DFT results

## potassium copper niobium selenide K₂CuNbSe₄ (Fddd, No. 70)
r²SCANh results
E_f: -1.1 eV per atom

## copper tin phosphide Cu₃SnP₇ (P2₁/m, No. 11)
HSEsol results
E_f: -0.2 eV per atom

## Pt4Ag (R-3m)
r2SCAN meta-GGA results
E_f: 0.0 eV per atom

## silver iridium sulfide AgIrS₂ (R3̄m, No. 166)
r²SCAN+rVV10 results
E_f: -0.4 eV per atom

## yttrium copper gallium oxide YCu₈Ga₇O₁₆ (C2/m, No. 12), NM calculation
r²SCANh results
E_f: -1.6 eV per atom

## KTlS (P21/m)
r²SCAN+rVV10 results
E_f: -0.9 eV per atom

## titanium vanadium carbide Ti₅VC₃ (C2/m, No. 12)
r2SCAN meta-GGA results
E_f: -0.7 eV per atom

## tetragonal SnO, NM calculation
r2SCAN meta-GGA results
E_f: -1.4 eV per atom
measured: SnO (romarchite, P4/nmm): formation enthalpy -285.8 kJ/mol

## chromium niobium telluride CrNbTe₅ (P2₁/m, No. 11)
r²SCAN+rVV10 results
E_f: -0.4 eV per atom

## ordered MgTe₀.₇₅S₀.₂₅ (Pmm2, No. 25)
r²SCAN+rVV10 results
E_f: -1.2 eV per atom

## barium indium oxide Ba₂In₂O₅ (Pbam, No. 55)
HSE06 hybrid DFT results
E_f: -2.1 eV per atom

## CdGa2S4 (C2/m)
r2SCAN meta-GGA results
E_f: -0.7 eV per atom

## copper tin sulfide Cu₃Sn₃S₈ (R3̄m, No. 166)
r2SCAN meta-GGA results
E_f: -0.4 eV per atom

## tantalum selenide Ta₃Se₄ (P6₃/m, No. 176)
r2SCAN meta-GGA results
E_f: -0.8 eV per atom

## indium vanadium chloride InVCl₃ (R3̄, No. 148)
r²SCAN+rVV10 results
E_f: -1.4 eV per atom

## potassium aluminum oxide KAlO₂ (Fd3̄m, No. 227)
r²SCAN+rVV10 results
E_f: -2.8 eV per atom
measured: KAlO2 (Pbca): formation enthalpy -1141 kJ/mol (298 K)

## calcium cadmium selenide Ca₃CdSe₄ (P4̄3m, No. 215)
r²SCAN+rVV10 results
E_f: -1.6 eV per atom

## Ti₆C₂N (C2/m, No. 12)
r2SCAN meta-GGA results
E_f: -1.0 eV per atom

## NbMoO4 (Cmmm)
r²SCAN+U+rVV10 results
E_f: -2.6 eV per atom

## Bi₈In₄CrNb₃O₂₈ (P1, No. 1)
r2SCAN meta-GGA results
E_f: -1.9 eV per atom

## Ge₂AsTe₆ (C2/c, No. 15)
r²SCAN+rVV10 results
E_f: 0.1 eV per atom

## Lu2Ni2Al (Immm)
r2SCAN meta-GGA results
E_f: -0.6 eV per atom

## aluminum titanium oxide AlTi₂O₅ (Cmcm, No. 63)
r²SCAN+U results
E_f: -3.3 eV per atom

## ordered Mg₀.₂Hg₀.₈Te (I4̄, No. 82)
HSE06 hybrid DFT results
E_f: -0.4 eV per atom